Calculations on a sodium-on-carbon substitution in 3C-SiC (space group No. 216) (1E20 defects/cm3 of charge +3, Na relaxes away from the ideal site, phonon scattering by carriers not included) with HSE06 (partly with r2SCAN force constants) + T-matrix and Boltzmann transport (remark: the same calculation in r2SCAN missed its lab check on dopants that give free carriers; the defect's scattering is probably a little low; from a small supercell, whose images affect the defect strongly; rough, as an atom is too loosely held to be harmonic) yield a lattice thermal conductivity at 300 K (with only the defect's force-constant change) of 133 W/(m K).